RhSi [Pnma], interstitial argon diffusion, host Si pushed off its site and replaced by Ar in the relaxed initial state | RPBE on rescaled r2SCAN geometries (remark: not checked against measurements; the small cell strains the interstitial, raising its energy; the small cell strains the saddle, raising its energy; a lower path may have been missed) | migration barrier for diffusion along [010] (without zero-point energy): 1.31 eV | migration barrier for diffusion along [010] (with zero-point energy from r2SCAN): 1.30 eV